Simulation summary

a free-standing (001) film of 2 cation layers cut from polar orthorhombic (Pca21) HfO2, polar axis c, 1×2 cell, with 1 × (O²⁻ added on the positive face and O²⁻ taken off on the negative face) per 52 Å² cell, faces named by its polarization as cut; HSE06 on r2SCAN+rVV10 geometries (remark: not checked against measurements; the film left that phase as it relaxed, and what it became depends on the search); surface excess energy per unit area relative to the parent crystal, averaged over both sides: 1.266 J/m²; E_rel (reference: bulk monoclinic P21/c): 1107.5 meV per cation; vacuum level offset ΔE_vac (positive polar face minus negative polar face): 0.00 eV
slab model of the orthorhombic Pca21 Hf₀.₅Zr₀.₅O₂ (101) surface (free-standing, 8 cation layers), polar axis c, Hf and Zr in alternate planes, at +3% biaxial strain, bare; one-shot HSE06 on r2SCAN+rVV10 orbitals and geometries (remark: not checked against measurements; includes the effect of the field from its faces' net charge; it may have no barrier to the lower form; only metastable); (E_slab − N·E_bulk)/(2A), with E_bulk at the same strain as the slab: 1.590 J/m²; relative energy (unstrained monoclinic P21/c bulk taken as zero): 611.8 meV per cation
slab model of the orthorhombic Pca21 ZrO₂ (011) surface (free-standing, 8 cation layers), polar axis c, at -3% biaxial strain, bare, faces named by its polarization as cut; one-shot HSE06 on r2SCAN+rVV10 orbitals and geometries (remark: not checked against measurements; the film left that phase as it relaxed, and what it became depends on the search); (E_slab − N·E_bulk)/(2A), with E_bulk at the same strain as the slab: 1.065 J/m²; relative energy (unstrained monoclinic P21/c bulk taken as zero): 425.1 meV per cation